DFT results

| crystal | space group | method | result |
|---|---|---|---|
| Pt3AuZn8 | I4/mmm | r²SCAN | Re εr at 633 nm wavelength -21; dielectric loss factor ε″ at 633 nm wavelength 14 |
| Li6MnBr8 | Fm-3m | r2SCAN+U | net spin moment 0.00 Bohr magnetons per atom |
| CaY2SnO6 | R3 | r²SCAN | energy above the convex hull 58 meV/atom; cohesive energy (E_coh) 6.20 eV/atom; density 5.17 g cm⁻³; DFT+SOC formation energy -3.131 eV/atom |
| SrYPdSe3 | Cmcm | r²SCAN | resistivity × MFP, worst axis 72.9 ×10⁻¹⁶ Ω m² |
| C8H6Br2Cl2CuN4 | P21/c | r2SCAN+rVV10 | mh* (∥ a) 1.0 mₑ; effective hole mass parallel to b 5.2 mₑ |
| Sc4CBr4Cl | C2/m | r2SCAN+rVV10 | cell volume per atom 21.5 Å³ per atom |
| SrCaYRuO6 | Pc | r²SCAN | electric field gradient Vzz at Sr -4.90 ×10²¹ V/m²; EFG asymmetry parameter η at the Sr site 0.22; magnitude of CQ(Sr) 36.1 MHz; highest nuclear quadrupole resonance frequency of strontium 6.00 MHz; electric field gradient Vzz at Ca -2.17 ×10²¹ V/m²; EFG asymmetry parameter η at the Ca site 0.39 |
| Gd2OSeF2 | P63/m | HSE | calculated min. direct gap 3.77 eV |
| Na3La2CeS6 | C2/m | r2SCAN+rVV10 | electric field gradient Vzz at La 4.98 ×10²¹ V/m²; EFG asymmetry parameter η at the La site 0.02; magnitude of CQ(La) 24.8 MHz; highest nuclear quadrupole resonance frequency of lanthanum 5.32 MHz |
| NaY(NH2)4 | Cc | r²SCAN | electric field gradient Vzz at Na -1.18 ×10²¹ V/m²; EFG asymmetry parameter η at the Na site 0.52; magnitude of CQ(Na) 2.96 MHz; highest nuclear quadrupole resonance frequency of sodium 1.55 MHz; electric field gradient Vzz at Y 2.86 ×10²¹ V/m²; EFG asymmetry parameter η at the Y site 0.96 |
| Ti2PdPtCu2Ga2 | P-4m2 | r²SCAN | reflectance trough wavelength 510 nm; reflectivity at the dip 41 % |
| Y5Cu2Bi | I4/mcm | r²SCAN | cell volume per atom 25.9 Å³ per atom |
| Ti5VCo6 | Immm | r²SCAN | mean Bader charge on titanium atoms 1.33 e; mean Bader charge on vanadium atoms 0.78 e; mean Bader charge on cobalt atoms -1.24 e |
| FeCoIr | I4mm | r²SCAN | mean Bader atomic volume of iron 9.9 Å³; mean Bader atomic volume of cobalt 10.7 Å³; mean Bader atomic volume of iridium 17.3 Å³ |
| Ta2Co2GaSb | I-42d | r²SCAN | bulk modulus K 188 GPa |
| Bi2AlS4Cl | C2/m | HSE | calculated min. direct gap 2.55 eV; calculated Eg^SOC 2.14 eV; calculated Eg^dir (with SOC) 2.25 eV |
| V6O11 | Cmcm | r2SCAN+U | number of electrons in occupied 3d states per V atom 3.0; occupied V 3d band center relative to the Fermi level -3.70 eV; number of electrons in occupied 2p states per O atom 4.9; occupied O 2p band center relative to the Fermi level -4.66 eV |
| Sr2MgZn4Ge3 | P-4m2 | r²SCAN | ħω_p 3.47 eV; RMS Fermi velocity 6.40 ×10⁵ m/s; ρλ 29.0 ×10⁻¹⁶ Ω m²; smallest principal plasma frequency 1.47 eV; maximum Drude plasma frequency 4.12 eV; figure of merit ρλ along the optimal transport axis 20.9 ×10⁻¹⁶ Ω m² |
| Zr2NbIr9 | P4/mmm | r²SCAN | 400–700 nm absorption cross section per volume of a sphere in water in the small-particle limit 7.4 μm²/μm³; 700–1350 nm absorption cross section per volume of a sphere in water in the small-particle limit 4.7 μm²/μm³ |
| hcp Rh | P63/mmc | r²SCAN | DOS at the Fermi level 1.57 per eV per atom |
| BiNi2InO6 | R3 | r2SCAN+U | mean Bader charge on bismuth atoms 2.53 e; mean Bader charge on nickel atoms 1.33 e; mean Bader charge on indium atoms 1.98 e; mean Bader charge on oxygen atoms -1.19 e |
| MgMn2O8 | P-3m1 | r2SCAN+rVV10 | pressure coefficient of the band gap dE_g/dP -175 meV/GPa; calculated dE_g/d ln V 1.84 eV; calculated dE_g^dir/d ln V 0.42 eV; B 10.5 GPa |
| C4H8N3O3P | P21 | r2SCAN+rVV10 | mean Bader charge on carbon atoms 0.70 e; mean Bader charge on hydrogen atoms 0.26 e; mean Bader charge on phosphorus atoms 3.66 e; mean Bader charge on oxygen atoms -1.52 e; mean Bader charge on nitrogen atoms -1.33 e |
| ZnV2O4 | P1 | r2SCAN+U | hole effective mass along [1−10] 7.7 mₑ |